Formula & Symmetry & Method & Result \\
\hline
C34H18O2 & C2, #5 & r²SCAN+rVV10 shifted to the HSE06 gap & refractive index at long wavelengths 2.02; electronic permittivity 4.06; refractive index at 589 nm 2.19; birefringence at long wavelengths 0.365; birefringence at 589 nm 0.485; onset of direct absorption at 1 per μm 2.60 eV \\
Y2Ni2Si2C & C2/m & r²SCAN & unscreened plasma energy of free electrons 3.79 eV; least unscreened plasma energy over polarisations 2.99 eV; lowest plasmon 16.18 eV; sunlight absorbed by an opaque piece 48 %; daylight through a 10 nm film 36 %; width of hyperbolic range 0.00 eV \\
LaFe2C2 (lanthanum iron carbide) & Fddd, #70 & r²SCAN & interband ε2 (0.5 eV) 40; interband ε2 (0.75 eV) 33; interband ε2 (1 eV) 32; interband ε2 (1.25 eV) 30; interband ε2 (1.5 eV) 26; interband ε2 (2 eV) 18 \\
Mn-Ir-Zn compound MnIrZn2 & I4/mmm, #139 & r²SCAN & elastic constant (C11) 210 GPa; elastic constant (C12) 148 GPa; elastic constant (C13) 138 GPa; elastic constant (C33) 191 GPa; elastic constant (C44) 103 GPa; elastic constant (C66) 103 GPa \\
ordered LaRh2In0.5Ga1.5 & P-4m2, #115 & r²SCAN & states at the Fermi level per eV per atom of its element (La 5d) 0.47; states at the Fermi level per eV per atom of its element (La 4f) 0.067; states at the Fermi level per eV per atom of its element (Rh 4d) 0.34; states at the Fermi level per eV per atom of its element (In 5s) 0.064; states at the Fermi level per eV per atom of its element (In 5p) 0.43; states at the Fermi level per eV per atom of its element (Ga 4s) 0.051 \\
As2SbSeY4 & P2/m, #10 & r²SCAN+rVV10 & shear modulus 52.7 GPa; Young's modulus 129 GPa; Poisson ratio 0.23; density 5.74 g/cm³; hydrostatic bulk modulus 79.1 GPa; universal anisotropy index 0.73 \\
Ba4TaP4 (barium tantalum phosphide) & P42/nmc, #137 & r²SCAN+rVV10 & volume 32.1 Å³ per atom \\
B5Be6CsNa2O15 & C2, #5 & r²SCAN shifted to the HSE06 gap & onset of direct absorption at 1 per μm 6.91 eV; calculated onset above band gap 0.72 eV; onset of direct absorption at 10 per μm 8.20 eV; direct absorption at 589 nm 0.00 per μm; efficiency of an ideal solar cell 0.5 μm thick by direct absorption 0.0 % \\